Simulation summary

crystal & space group & functional & remark & result \\
\hline
Sb3ScSeTe2 & R3m & DFT (PBE) & doubtful & N(E) within ~0.2 eV of EF 0.169 states/eV per atom \\
NbW3 & R-3m & MS2 & - & N(E) within ~0.4 eV of EF 1.040 states/eV per atom \\
Fe2Tl & Cmmm & DFT (PBE) & not the ground state; doubtful: it includes the strain energy of another functional's geometry & formation energy 0.64 eV per atom \\
C7Sn & Cm & DFT (PBEsol) & - & N(E) within ~0.2 eV of EF 0.216 states/eV per atom \\